Computed values

1. K$_{2}$SiTe$_{3}$O$_{12}$ (space group R$\bar{3}$m): r²SCAN shifted to the HSE06 gap absorption threshold for vertical transitions at α = 1 μm⁻¹ 3.88 eV, calculated onset–gap separation (E$_{onset}$ − E$_{gap}$) 1.01 eV, absorption threshold for vertical transitions at α = 10 μm⁻¹ 4.70 eV, direct absorption coefficient at 589 nm 0.00 per μm, ideal solar cell efficiency η (thickness L = 0.5 μm, direct absorption) 0.2 %
2. PuCuCl$_{4}$ (space group C2/c): r²SCAN+rVV10 shifted to the HSE06 gap absorption threshold for vertical transitions at α = 1 μm⁻¹ 3.09 eV, calculated onset–gap separation (E$_{onset}$ − E$_{gap}$) 0.08 eV, absorption threshold for vertical transitions at α = 10 μm⁻¹ 4.04 eV, direct absorption coefficient at 589 nm 0.00 per μm, ideal solar cell efficiency η (thickness L = 0.5 μm, direct absorption) 3.4 %